DFT results

crystal, space group, theory, result
CdZnSe₂, "R3̄m, #166", PET-MAD-S 1.6 (machine-learned potential), V/N 20.8 Å³ per atom
Rb₂Ni₃MnF₁₂, "R3̄m, #166", PBE+U, largest local spin magnetic moment μ_spin 3.080 μ_B
titanium orthosilicate, "Cmmm, #65", r2SCAN, V/N 9.1 Å³ per atom
Li8Te3O, Pm-3m, PBE, V/N 18.7 Å³ per atom